Calculated properties

Task: estimate the r²SCAN+D3(BJ) result for the (101) surface plane of Ba5O4 (I4/m) (9.3 Å thick film) (remark: doubtful: the gap is so narrow that the bands may be crossed or inverted).
Answer: computed smallest direct gap 0.112 eV